Simulation summary

Within TASK, Al on Zn's site near the interface of amorphous Al2O3 on amorphous InGaZn4O7 (2.4 Å into the amorphous InGaZn4O7 from interface 2, at a site bonded to 4 O) (remark: one site in one model; shallow levels aren't counted) is found to have a stable charge state across the a-InGaZn$_4$O$_7$ band gap of 1 e. germanium on the zinc site near the interface of a-HfO$_2$ on a-InGaZn$_4$O$_7$ (1.7 Å deep in a-InGaZn$_4$O$_7$, measured from interface 1) was studied in DFT (r2SCAN) (remark: one site in one model; shallow levels aren't counted), where its stable charge state across the a-InGaZn$_4$O$_7$ band gap equals 2 e.